the reaction Si3H8* → SiH3SiH2SiH2* + H* on Si-terminated tetragonal MoSi2(112) precovered with 5.6 I per nm², 1.24 nm² cell; optB88-vdW//rev-vdW-DF2 (remark: not checked against measurements; the surface itself rearranges; the layer rearranges into a higher form than its reference, and a lower one may exist; the search may have missed a lower arrangement of the layer); Δ_rE for separately adsorbed species 0.10 eV
H₂(ads) → 2 H(ads) on the Rh(111) surface with a preadsorbed hfac coverage of 1.9 nm⁻², 1.57 nm² cell, hfac: hexafluoroacetylacetonate; rev-vdW-DF2 (remark: not checked against measurements); Δ_rE for separately adsorbed species -0.47 eV
TiCl₄* + SiI₃* → TiCl₃* + SiClI₃* over Si-terminated C49 TiSi₂(021), with the axes ordered a < c < b; r²SCAN+rVV10//rev-vdW-DF2 (remark: this method puts whole depositions too far uphill; the surface itself rearranges; an adsorbate has partly split); Δ_rE for separately adsorbed species 0.14 eV
the reaction Al(N(CH3)2)3Cl* → Al(N(CH3)2)2Cl* + N(CH3)2* on Al-terminated D023-ZrAl3(110); rev-vdW-DF2 (remark: this method puts whole depositions too far uphill); Δ_rE for separately adsorbed species -1.22 eV
elementary step *Hf(NH)I₄ → *Hf(HI)NI₃ on the Hf/N-terminated (100) surface of HfN; r²SCAN+rVV10//rev-vdW-DF2 (remark: this method puts whole depositions too far uphill); Δ_rE for separately adsorbed species 2.16 eV
otherwise clean 1 ML Ge/Si(001)-(2×1), reaction B(C2H5)2* → BC2H5* + H* + C2H4(g) (β-hydride elimination; the group's β H atom goes to a surface Ge atom that is three or more bonds from its site) at the two atoms of one dimer (Ge-B(C2H5)2 and Ge-H), 2.36 nm² cell; r²SCAN+rVV10 (remark: not checked against measurements); energy of reaction to the separated products 2.44 eV
SiH₂I₂(ads) → SiH₂I(ads) + I(ads) on Mo₃Si(110) (Si termination, Si precoverage 8.9 nm⁻²), 1.35 nm² cell; rev-vdW-DF2 (remark: not checked against measurements); Δ_rE for separately adsorbed species -1.12 eV
the reaction Ru(CO)5* + O* → Ru(CO)4* + CO2* on Ru(0001); RPBE//rev-vdW-DF2 (remark: this method puts whole depositions too far uphill; a ligand is bound by another atom than usual); Δ_rE for separately adsorbed species 1.04 eV
surface reaction cyclo[CH₂CH₂CH₂CH₂CH₂CH₂CH₂CH₂](ads) → cyclo[CH₂CH₂CH₂CH₂CH₂CH₂CH₂CH](ads) + H(ads) on Ir(100); optB88-vdW//rev-vdW-DF2 (remark: not checked against measurements); Δ_rE for separately adsorbed species -0.22 eV
five-coordinate site of α-AlF₃(01-12), ligand transfer F* + TiCl4 → Cl* + TiFCl3, which hands Cl to a top Al atom (originally bonded to 5 F; already with 2 Cl in place of as many F), 1.92 nm² cell; HSE06-D3(BJ)//r²SCAN+rVV10 (remark: not checked against measurements; other bonds change too; the ligand ends on another atom); net reaction energy including product desorption, relative to the separated reactants -0.02 eV
δ-ZnCl2(100), ligand transfer Cl* + Sn(acac)2 → acac* + SnCl(acac), which hands acac to a top Zn atom (originally bonded to 4 Cl), 1.82 nm² cell; RPBE//r²SCAN+rVV10 (remark: not checked against measurements; the product has a lower form); net reaction energy including product desorption, relative to the separated reactants 0.70 eV
isomerization of cyclic C(CC)CCCHCH(ads) to CHCHC(CC)CC(ads) over Al/Ru-terminated RuAl (110); rev-vdW-DF2 (remark: not checked against measurements); Δ_rE for separately adsorbed species 0.77 eV
elementary step H₂_ads → 2 H_ads at the Al-terminated Ni₂Al₃(10-11) surface; RPBE//rev-vdW-DF2 (remark: not checked against measurements); Δ_rE for separately adsorbed species -0.73 eV
surface reaction SiCl₂CH₂CHCH₂_ads → CH₂CHCH₂_ads + SiCl₂_ads at the Co/Si-terminated (110) surface of CoSi₂; optB88-vdW//rev-vdW-DF2 (remark: not checked against measurements); Δ_rE for separately adsorbed species 0.71 eV
(0001) surface of β-Si₃N₄ terminated by NH₂ (6.0 nm⁻²) and NH (6.0 nm⁻²), etch step (*N)2(*NH)Si(CH3) + HF(g) + H2O(g) → (*N)2SiF(CH3)···*NH2 + H2O(g) (HF adding across the Si-N back bond (to *NH), with H2O as the proton's relay), 1.50 nm² cell; r²SCAN+rVV10 (remark: not checked against measurements); energy of the separated products relative to the separated reactants 0.55 eV; ΔE_r for the most favorable site identified (isolated reactants → isolated products) 0.37 eV; reaction energy from separated reactants to adsorbed products -0.20 eV
elementary step HCOOH* → HCOO* + H* on I-covered Mo(110) with 5.3 preadsorbed I atoms per nm², 1.12 nm² cell; RPBE//rev-vdW-DF2 (remark: not checked against measurements); Δ_rE for separately adsorbed species -1.28 eV